DFT results

When V₂RhC (P6₃/mmc, No. 194) is calculated with PBEsol, the volume is 11.2 Å^3/atom.
We ran MACE-MPA-0 (machine-learned potential) on RbMnSe₂ (I4̄m2, No. 119) and found that its volume is 29.1 Å^3/atom.
When Co₂Ni₄CuPt₃ (C2, No. 5) is calculated with PBEsol, the volume is 12.0 Å^3/atom.
When Y₂Cu₄AlGa₃ (Amm2, No. 38) is calculated with r2SCAN, the volume is 17.0 Å^3/atom.
When V₃CrMoAl (I4/mmm, No. 139) is calculated with HSE06, the volume is 13.4 Å^3/atom.
We ran HSE06 on LaOs₂GaCuC (P4mm, No. 99) and found that its volume is 15.6 Å^3/atom.
We ran HSE06 on K₃AuBr₂ (Immm, No. 71) and found that its volume is 38.1 Å^3/atom.
We ran rVV10 on Ga₃SeS₂ (Cm, No. 8) and found that its volume is 23.6 Å^3/atom.
When Sc3Al2As3Se3 (Pmm2) is calculated with PBEsol, the volume is 27.3 Å^3/atom.
When Sc₂Sb₂SeS (P4mm, No. 99) is calculated with PBEsol, the volume is 21.7 Å^3/atom.
When Cd₃SSeTe (P6₃mc, No. 186) is calculated with HSE06, the volume is 29.8 Å^3/atom.
When MgTeO₄ (F4̄3m, No. 216) is calculated with r2SCAN, the volume is 26.2 Å^3/atom.
When Ti₂Cr₂Al₇Ga₅ (I4̄2m, No. 121) is calculated with MACE-MPA-0 (machine-learned potential), the volume is 14.9 Å^3/atom.
When YbGdCu₄ (I4̄m2, No. 119) is calculated with MACE-MPA-0 (machine-learned potential), the volume is 17.1 Å^3/atom.
When FeIr₂Pd (R3m, No. 160) is calculated with PBEsol, the volume is 13.4 Å^3/atom.
We ran SevenNet-0 (machine-learned potential) on VCr₃Rh₂₀ (Fmm2, No. 42) and found that its volume is 14.0 Å^3/atom.
When TaCo (P63/mmc) is calculated with r2SCAN, the volume is 13.8 Å^3/atom.
When MnCo5Ni4 (Pmmm) is calculated with SevenNet-0 (machine-learned potential), the volume is 10.7 Å^3/atom.
We ran PET-OMat-S (machine-learned potential) on Mo₂RhAl (P4/mmm, No. 123) and found that its volume is 15.0 Å^3/atom.
We ran EAM (force field) on Ti₃AuAl₂ (P4/mmm, No. 123) and found that its volume is 17.7 Å^3/atom.
When Pb₂CN₂BrCl (Cm, No. 8) is calculated with PET-OMAD-S (machine-learned potential), the volume is 22.0 Å^3/atom.
We ran PBEsol on MnW₂B₄ (Immm, No. 71) and found that its volume is 9.1 Å^3/atom.
We ran r2SCAN on TiV₂ (P6₃/mmc, No. 194) and found that its volume is 14.7 Å^3/atom.
When SrSnS₂ (P2₁/m, No. 11) is calculated with PBEsol, the volume is 25.6 Å^3/atom.